When an O atom (bonded to 2 In and 1 Ga; 3.22 Å from the defect) at an O vacancy (charge 0; the missing O was bonded to 1 In and 2 Ga; nearest metals Ga at 1.5 Å, In at 1.9 Å, Ga at 2.4 Å, Ga at 3.3 Å and Ga at 3.7 Å) in a-In–Ga–Zn–O with cation ratio In:Ga:Zn = 2:3:1 is calculated with r2SCAN (remark: such values missed their lab check; a learned potential made the glass), the C_Q(¹⁷O) is 4.94 MHz and the quadrupole asymmetry parameter η is 0.15.
We ran optB88-vdW//rev-vdW-DF2 on HCOOH* → COOH* + H* on Ru(10-15) precovered with 2.2 tmm nm⁻² (1.35 nm² cell, tmm: trimethylenemethane) (remark: the same calculation in rev-vdW-DF2 missed its lab check on clean surfaces' barriers; the layer has a lower arrangement that the search missed; the barrier may be too high, as the path starts above the reactants' lowest state; counts from the reactant's rearranged layer; the top may be too high, as its layer is in a higher form than the reactant's; the search may have missed a lower arrangement of the layer; the clean surface's value is doubtful) and found that its transition-state energy relative to that on the clean surface, both referenced to the gas phase is 0.42 eV.
We ran r2SCAN on diffusion of the pair of substitutional Sb and a vacancy on Si sites along the (211) twin boundary in C11b WSi2 (remark: not checked against measurements) and found that its segregation energy of the defect from the WSi2 lattice interior (negative = trapped at the boundary) is -1.47 eV.
We ran harmonic transition-state theory on RPBE//rev-vdW-DF2 on H elimination from adsorbed Si3H8 to adsorbed SiH3SiHSiH3 on Si-terminated PtSi(011) (lattice axes b < a < c) carrying 15.8 preadsorbed Si/nm² (cell cross-section 1.58 nm^2) (remark: the surface itself rearranges; the search may have missed a lower arrangement of the layer; the reactant is unbound in this method, so this means little) and found that its base-10 logarithm of the forward reaction rate constant in s⁻¹ at 200 °C is 5.1, its base-10 logarithm of the forward reaction rate constant in s⁻¹ at 300 °C is 6.2 and its base-10 logarithm of the forward reaction rate constant in s⁻¹ at 400 °C is 7.0.
We ran r²SCAN+rVV10 on r²SCAN geometries on one impact of a neutral 25 eV Xe atom on Si(100)-(2×1), with one H on each dimer atom (incident along the normal, on a line that passes 1.92 Å from Si 1.2 Å below the top and 0.14 Å from Si 2.5 Å below the top, slab at 0 K, at the moment of the greatest force on the projectile) (remark: not checked against measurements; one trajectory, not a mean) and found that its potential energy U, with U = 0 for the slab at rest and the projectile infinitely far away is 7.90 eV.
When the aqueous cleavage of the Si-O bond of Si(OH)-O at a corner of the cube Si8O12, whose other corners bear H (a cluster model of SiO2) by acid hydrolysis with H3O⁺ (3 further explicit waters, etchant at 1 mol/L, associative path) is calculated with ωB97M-V/SMD//B3LYP-D4 (remark: this method missed its lab check; probably too high, as the hydronium must stay beside the bond), the G(reactant complex) − G(separated reactants) at 25 °C is 39.2 kJ mol⁻¹, the Gibbs energy of activation for TS1 measured from the separated reactants (Si-O formation and H transfer, 25 °C) is 81.8 kJ mol⁻¹, the ΔG(INT1, adduct) at 25 °C relative to separated reactants is 81.8 kJ mol⁻¹, the G(INT2, adduct) − G(separated reactants) at 25 °C is 96.5 kJ mol⁻¹, the free energy at 25 °C of the third activated complex (cleavage of the Si-O bond) with the separated reactants taken as zero is 98.2 kJ mol⁻¹ and the ΔG_PC relative to isolated reactants (T = 25 °C) is 48.3 kJ mol⁻¹.
We ran HSE06 on a F-for-O substitution complexed with a Zr vacancy (F_O–V_Zr) in zircon-type ZrSiO4 (charge 0, spin 1/2, about C1 symmetry, nucleus: O with 1 Si at 1.69 Å and 1 Zr at 2.41 Å, with the most spin) (remark: this charge is never the stable one) and found that its isotropic ¹⁷O hyperfine constant A_iso is -39.7 MHz, its axial component of the ¹⁷O hyperfine tensor, (A∥ − A_iso)/2 is -132 MHz, its C_Q(¹⁷O) is -14.9 MHz, its η is 0.31, its net unpaired spin inside the atomic Voronoi polyhedron is 0.897 electrons and its s-orbital spin population in the atom's PAW sphere is 0.011 electrons.
When solid Fe(C13H21)(P5) (C13H21 has SMILES CC(C)(C)c1cc[c-](C(C)(C)C)c1) (molecular crystal, space group Pca21, 4 formula units per primitive cell, an ordered model of a disordered crystal) is calculated with r²SCAN+rVV10//rev-vdW-DF2 (remark: the same calculation in rev-vdW-DF2 missed its lab check on differences between like compounds), the ΔE_sub (static, no vibrations) is 123.3 kJ mol⁻¹ and the ΔH_sub(298 K) estimated as ΔE_static − 2RT is 118.4 kJ mol⁻¹.
When an In atom (bonded to 5 O; 3.69 Å from the defect) at interstitial H (charge -1; as a hydroxyl; nearest metals In at 2.5 Å, In at 2.6 Å, In at 2.8 Å, In at 2.9 Å and In at 3.3 Å) in amorphous In-Zn-O with In:Zn = 1:2 is calculated with HSE06 on r²SCAN geometries (remark: such values missed their lab check, which had only other elements; a learned potential made the glass; metals trap two of the electrons, and in HSE06 such forms are almost never as stable as charge +1; includes a lasting rearrangement of the glass), the indium-115 quadrupolar coupling C_Q is -174 MHz.
We ran HSE06+D3(BJ) on an O vacancy in the near-interface region of amorphous Al2O3 on a single WSe2 layer (1.7 Å into the amorphous Al2O3 from interface 1, total charge +2, reaction: H in the O vacancy + H on a nearby anion → the vacancy + H2) (remark: one path at one site in one model; the vacancy has moved by the end; may include a change elsewhere in the stack; a higher saddle may be missing; more than one step, with one saddle converged; not checked against measurements) and found that its reverse reaction barrier is 2.17 eV.
We ran r²SCAN+rVV10 on a slab model of the orthorhombic Pca21 Hf0.5Zr0.5O2 (101) surface (free-standing, 8 cation layers) (polar axis: c, ordering: alternate Hf/Zr planes, supercell: 1×2, O²⁻ transferred from negative to positive face: 1 per 74 Å²) (remark: not checked against measurements) and found that its average bond length of 2-fold coordinated O at the positive polar surface is 2.00 Å, its average net atomic charge (Bader) of oxygen with 2 cation neighbors at the polarization's positive face is -1.26 e, its average bond length of 3-fold coordinated O at the positive polar surface is 2.13 Å and its average net atomic charge (Bader) of oxygen with 3 cation neighbors at the polarization's positive face is -1.32 e.
When the reaction N-SiH(NH2)(NMe2)* + NH3 → N-SiH(NH2)2* + HNMe2 (co-reactant's ligand exchange; following N-H* + SiH(NMe2)3 → N-SiH(NMe2)2* + HNMe2 and then N-SiH(NMe2)2* + NH3 → N-SiH(NH2)(NMe2)* + HNMe2; the grafted Si is bonded to one NH of the surface) on β-Si3N4(0001) with 6.0 NH2 and 6.0 NH per nm² (1.50 nm² cell) is calculated with r²SCAN+rVV10, the slab HOMO energy vs. vacuum before reaction is -4.42 eV, the pre-reaction slab LUMO (vs. vacuum) is -0.64 eV, the E_HOMO (slab, vs. vacuum, after reaction, any gas product removed) is -4.18 eV and the energy of the slab's lowest unoccupied state relative to the vacuum level after reaction and removal of any gas-phase product is -0.50 eV.
When the reaction HF(g) → HF(surface, split or whole) on rearranged form of bare monoclinic ZrO2(001), after adsorbing 5.6 HF per nm² (1.07 nm² cell) is calculated with r²SCAN+rVV10 (remark: not checked against measurements; a rebuilt layer, which a real surface needn't reach), the integral reaction energy at this coverage, averaged from zero coverage is -2.16 eV and the average ΔE of reaction over the coverage range from 2.8 per nm² to the present coverage is -1.86 eV.
When an oxygen vacancy (V_O) in the vicinity of the β-Ga2O3(-201)/amorphous SiO2 interface (z = 1.3 Å into a-SiO2 (z = 0 at interface 2), bonding neighbors: 2 Si) is calculated with HSE06 (remark: one site in one model; a metastable level; this method missed its lab check), the ε(+2/+1) − E_VBM(β-Ga2O3) is 3.77 eV, the transition level below conduction band of β-Ga2O3 (+2/+1) is 0.42 eV, the trap energy E_T − E_V for the +2/+1 transition, with respect to the a-SiO2 valence band is 4.17 eV, the thermodynamic transition level (+2/+1), energy below the conduction band minimum of amorphous SiO2 is 3.31 eV, the ε(+1/0) − E_VBM(β-Ga2O3) is 2.84 eV and the transition level below conduction band of β-Ga2O3 (+1/0) is 1.35 eV.
When outward N diffusion at the mixed Si/Ti-terminated (131) surface of C54-TiSi2 (axes a < b < c, 1.4 N atoms/nm², from its most stable site 2.15 to 4.3 Å deep to that up to 2.15 Å deep) is calculated with RPBE on rescaled rev-vdW-DF2 geometries (remark: not checked against measurements; not the effective barrier, as the route passes a lower minimum that would trap the atom), the saddle-point energy relative to the initial site, ZPE not included is 0.68 eV.
When a slab model of the orthorhombic Pca21 ZrO2 (001) surface (free-standing, 6 cation layers) (polar direction c, 1×2 lateral cell, positive face capped with 2 OH⁻ and negative face with 2 H⁺, 2 Sc atoms on the Zr sublattice and 1 vacant O site per 53 Å² cell, dopants confined to the outermost cation layer of the positive-polarity face) is calculated with LDA on r²SCAN+rVV10 geometries (remark: the same calculation in r2SCAN+rVV10 missed its lab check; includes a lasting rearrangement of the host; the doped film is only metastable with the dopants in the middle; includes a lasting rearrangement of the host with the dopants in the middle; includes a rearrangement of a face with the dopants in the middle), the ΔE_seg from the slab center, negative if favorable is -0.221 eV per Sc.